{"formula": "Cd1 Mg2 O3", "sg": "#9", "xc": "r2SCAN meta-GGA", "zz component of the Cd electric-field-gradient tensor in its principal axis system [×10²¹ V/m²]": 2.69, "η_Q(Cd)": 0.36}
{"formula": "B1 Rh3", "sg": "#44", "xc": "r2SCAN meta-GGA", "real dielectric function ε_1(633 nm)": -12, "imaginary part of the dielectric function at 633 nm": 26}
{"formula": "Au1 Nb6 Ta1", "sg": "#38", "xc": "r2SCAN meta-GGA", "minimum Nb–Nb interatomic distance [angstrom]": 2.81, "nearest-neighbour bond length d(Ta–Nb) [angstrom]": 2.81, "nearest-neighbour bond length d(Ta–Au) [angstrom]": 2.88}
{"formula": "SbBrO2F6", "sg": "P2/c", "xc": "r2SCAN + spin-orbit coupling", "hole-band spin splitting [meV]": 0.00, "spin-splitting parameter α of the valence band [eV Å]": 0.00, "magnitude of the conduction-band spin splitting [meV]": 0.00, "spin-splitting strength α in the conduction band [eV Å]": 0.00}
{"formula": "Ag7 Pd5 Sr1", "sg": "#44", "xc": "r2SCAN meta-GGA", "real dielectric function ε_1(633 nm)": -5.7, "imaginary part of the dielectric function at 633 nm": 13}
{"formula": "Ca1 Mg1 Rb2 Sb2", "sg": "#115", "xc": "r2SCAN+rVV10", "stiffness coefficient c11 [GPa]": 46.6, "stiffness coefficient c12 [GPa]": 10.1, "stiffness coefficient c13 [GPa]": 14.2, "stiffness coefficient c33 [GPa]": 35.5, "stiffness coefficient c44 [GPa]": 7.6, "stiffness coefficient c66 [GPa]": 20.5}
{"formula": "C12H18N2O4", "sg": "#2", "xc": "r2SCAN+rVV10", "number of 2p electrons per nitrogen atom in filled states": 3.5, "VBM-referenced center of mass of the occupied N 2p partial DOS [eV]": -5.83}
{"formula": "Au4 La3 Zn4", "sg": "#71", "xc": "r2SCAN meta-GGA", "bare Drude plasma energy [eV]": 3.52, "lowest principal unscreened plasma frequency [eV]": 3.03, "lowest plasmon frequency [eV]": 12.35, "−Re(ε)/Im(ε) at a wavelength of 633 nm": 0.49, "solar-weighted absorptance of an optically thick sample [%]": 35, "light transmittance τ_v of a 10 nm layer [%]": 29}
{"formula": "Al1 La1 Pd1", "sg": "#57", "xc": "r2SCAN meta-GGA", "width of the hyperbolic region [eV]": 0.00, "mean imaginary dielectric constant ε₂ due to interband transitions at wavelengths of 800 to 2500 nm": 44}
{"formula": "Ag2 Ca3 Ni7", "sg": "#166", "xc": "r2SCAN meta-GGA", "μ_0M_s [T]": 0.12, "spin polarization P at the Fermi energy [%]": -31}
{"formula": "Cd3 Y1", "sg": "#63", "xc": "r2SCAN meta-GGA", "incompressibility [GPa]": 63}
{"formula": "Mo2 O15 P4", "sg": "#4", "xc": "r2SCAN+U", "electron effective mass along the b axis [m0]": 26}
{"formula": "Ca1 Ni1 Ru1", "sg": "#74", "xc": "r2SCAN meta-GGA", "real dielectric function ε_1(633 nm)": -8.0, "imaginary part of the dielectric function at 633 nm": 22}
{"formula": "Ba1 Rh6 Sb3 Si1", "sg": "#187", "xc": "r2SCAN meta-GGA", "Ba 5d projected DOS at the Fermi level (states/eV per Ba atom)": 0.18, "Rh 4d projected DOS at the Fermi level (states/eV per Rh atom)": 0.45, "Si 3p projected DOS at the Fermi level (states/eV per Si atom)": 0.14, "Sb 5s projected DOS at the Fermi level (states/eV per Sb atom)": 0.028, "Sb 5p projected DOS at the Fermi level (states/eV per Sb atom)": 0.23}
{"formula": "EuPd(IO3)4", "sg": "P1", "xc": "r2SCAN meta-GGA", "Eu 5d projected DOS at the Fermi level (states/eV per Eu atom)": 0.027, "Eu 4f projected DOS at the Fermi level (states/eV per Eu atom)": 4.34, "Pd 4d projected DOS at the Fermi level (states/eV per Pd atom)": 1.37, "I 5p projected DOS at the Fermi level (states/eV per I atom)": 0.097, "O 2p projected DOS at the Fermi level (states/eV per O atom)": 0.082}
{"formula": "NbVMoO6", "sg": "C2/c", "xc": "r2SCAN+U", "bandgap pressure coefficient α_P [meV/GPa]": -8.4, "calculated volume deformation potential of the band gap a_V [eV]": 1.83, "calculated dE_g^dir/d ln V [eV]": 1.56, "volume scaling exponent of the magnetic moment": 0.28, "hydrostatic bulk modulus [GPa]": 217}
{"formula": "CaSc2In3", "sg": "P4/mmm", "xc": "r2SCAN meta-GGA", "mean Bader charge on calcium atoms [e]": 1.28, "mean Bader charge on scandium atoms [e]": 1.35, "mean Bader charge on indium atoms [e]": -1.33}
{"formula": "Ti2TaAg", "sg": "P4/mmm", "xc": "r2SCAN meta-GGA", "number of 3d electrons per titanium atom in filled states": 2.9, "titanium 3d band centre (filled states only, Fermi level at zero) [eV]": -1.44, "number of 5d electrons per tantalum atom in filled states": 4.1, "tantalum 5d band centre (filled states only, Fermi level at zero) [eV]": -2.11, "number of 4d electrons per silver atom in filled states": 9.7, "silver 4d band centre (filled states only, Fermi level at zero) [eV]": -5.42}
{"formula": "Mg3 Mn4 S8", "sg": "#12", "xc": "r2SCAN meta-GGA", "mean Bader charge on magnesium atoms [e]": 1.71, "mean Bader charge on manganese atoms [e]": 1.33, "mean Bader charge on sulfur atoms [e]": -1.30}
{"formula": "Ga2 La8 Pd1", "sg": "#12", "xc": "r2SCAN meta-GGA", "absorptive part of the interband relative permittivity at 3 eV": 11, "absorptive part of the interband relative permittivity at 5 eV": 5.0}
{"formula": "Ca3 Cu2 O6 Sr1", "sg": "#8", "xc": "r2SCAN meta-GGA", "ΔE_f [eV per atom]": -2.38}
{"formula": "Al2 Cu1 Hf1", "sg": "#63", "xc": "r2SCAN meta-GGA", "ΔE_f [eV per atom]": -0.38}
{"formula": "C18H20N4O6", "sg": "#2", "xc": "r2SCAN+rVV10", "number of 2p electrons per nitrogen atom in filled states": 3.7, "VBM-referenced center of mass of the occupied N 2p partial DOS [eV]": -4.81}
{"formula": "SrCu2GeSi", "sg": "I4mm", "xc": "r2SCAN meta-GGA", "calculated VBM–CBM gap [eV]": 0.00}